[PET-OMat-S (machine-learned potential)] B2Ba2CdO6 (C2/m), uniaxial [010] strain of +1%: E_strained − E_unstrained = 0.666 meV atom⁻¹, uniaxial stress (tension positive) = 1.462 GPa
[r²SCAN+D3(BJ)-ATM] palladium tetrafluoride (Fdd2), +2.4% biaxial strain in (001), no Poisson relaxation: E_strained − E_unstrained = 6.031 meV atom⁻¹, average in-plane stress (σxx + σyy)/2 (tensile > 0) = 3.098 GPa
[GGA-PBEsol] zincblende cadmium(II) sulfide (F-43m), uniaxial [110] strain of -2%: E_strained − E_unstrained = 1.592 meV atom⁻¹, uniaxial stress (tension positive) = -1.012 GPa
[GGA-PBEsol] Au2BiGe2Sb (Pm), +1% [001] uniaxial strain, lateral dimensions fixed (remark: doubtful: the k-mesh, or the interpolation on it, may be too coarse): E_strained − E_unstrained = 0.745 meV atom⁻¹, uniaxial stress (tension positive) = 0.762 GPa
[GGA-PBEsol] orthorhombic lanthanum lutetium oxide, -1% (001) biaxial strain: E_strained − E_unstrained = 2.255 meV atom⁻¹, average in-plane stress (σxx + σyy)/2 (tensile > 0) = -2.547 GPa
[r²SCAN] I4LiNa2Tl (Cmmm), -0.5% (010) biaxial strain: E_strained − E_unstrained = 0.208 meV atom⁻¹, average in-plane stress (σxx + σyy)/2 (tensile > 0) = -0.196 GPa
[GGA-PBEsol] Li5PS (P4/mmm), uniaxial [001] strain of -0.8%: E_strained − E_unstrained = 0.167 meV atom⁻¹, uniaxial stress (tension positive) = -0.482 GPa
[N12] KNa4CuO2Se (P4/mmm), +3% uniaxial strain along [001], other dimensions held: E_strained − E_unstrained = 3.479 meV atom⁻¹, uniaxial stress (tension positive) = 1.843 GPa
[PET-OMAD-S (machine-learned potential)] Cs2BaCd2Se4 (C2/m), +2.4% uniaxial strain along [100]: E_strained − E_unstrained = 2.319 meV atom⁻¹, uniaxial stress (tension positive) = 0.886 GPa
[GGA-PBEsol] ordered Mg0.5Cd0.5Te (P-4m2), +2.4% (001) biaxial strain: E_strained − E_unstrained = 4.226 meV atom⁻¹, average in-plane stress (σxx + σyy)/2 (tensile > 0) = 0.830 GPa
[BEEF-vdW] AsN3Nb2Ta2 (Pmm2), +1.6% biaxial strain in (001), no Poisson relaxation: E_strained − E_unstrained = 11.96 meV atom⁻¹, average in-plane stress (σxx + σyy)/2 (tensile > 0) = 9.405 GPa
[r²SCAN] MgZnO2 (P3m1), -1% biaxial strain in the (0001) plane: E_strained − E_unstrained = 1.734 meV atom⁻¹, average in-plane stress (σxx + σyy)/2 (tensile > 0) = -2.281 GPa
[GGA-PBEsol] cubic cadmium selenide (F-43m), +1.5% (111) biaxial strain: E_strained − E_unstrained = 3.090 meV atom⁻¹, average in-plane stress (σxx + σyy)/2 (tensile > 0) = 1.251 GPa
[HISS] Au2GeHgTe4 (I-42m), uniaxial [100] strain of +1%: E_strained − E_unstrained = 0.352 meV atom⁻¹, uniaxial stress (tension positive) = 0.364 GPa
[PET-MAD-S 1.6 (machine-learned potential)] Mg2V2O7 (P-1), -3% biaxial strain in the (010) plane, other dimensions held: E_strained − E_unstrained = 14.82 meV atom⁻¹, average in-plane stress (σxx + σyy)/2 (tensile > 0) = -6.612 GPa
[GGA-PBEsol] CN4Si2 (Aea2), +1% (001) biaxial strain: E_strained − E_unstrained = 3.454 meV atom⁻¹, average in-plane stress (σxx + σyy)/2 (tensile > 0) = 4.101 GPa
[r²SCAN] BInN2 (P-4m2), +1.5% biaxial strain in (110), no Poisson relaxation: E_strained − E_unstrained = 6.788 meV atom⁻¹, average in-plane stress (σxx + σyy)/2 (tensile > 0) = 7.476 GPa
[PET-MAD-S 1.6 (machine-learned potential)] BeO (P42/mnm), +1% uniaxial strain along [001]: E_strained − E_unstrained = 0.892 meV atom⁻¹, uniaxial stress (tension positive) = 4.075 GPa
[CAM-B3LYP] BiCdPSi (I212121), +2.4% [010] uniaxial strain, lateral dimensions fixed: E_strained − E_unstrained = 4.460 meV atom⁻¹, uniaxial stress (tension positive) = 2.326 GPa
[PET-OMat-S (machine-learned potential)] BaP3 (C2/m), +2% biaxial strain in the (100) plane: E_strained − E_unstrained = 4.408 meV atom⁻¹, average in-plane stress (σxx + σyy)/2 (tensile > 0) = 1.377 GPa
[GGA-PBEsol] ordered Hf0.5Zr0.5O2 (Cmmm), +1.5% biaxial strain in (100), no Poisson relaxation: E_strained − E_unstrained = 9.777 meV atom⁻¹, average in-plane stress (σxx + σyy)/2 (tensile > 0) = 8.306 GPa
[r²SCAN] MgZnIn4O8 (F-43m), -1.5% uniaxial strain along [111]: E_strained − E_unstrained = 1.758 meV atom⁻¹, uniaxial stress (tension positive) = -2.920 GPa
[r²SCAN] AlGaS3 (Cc), +1.5% [001] uniaxial strain, lateral dimensions fixed: E_strained − E_unstrained = 1.517 meV atom⁻¹, uniaxial stress (tension positive) = 1.480 GPa
[PET-OMat-S (machine-learned potential)] chalcopyrite zinc silicon nitride, -2% (110) biaxial strain: E_strained − E_unstrained = 10.90 meV atom⁻¹, average in-plane stress (σxx + σyy)/2 (tensile > 0) = -8.444 GPa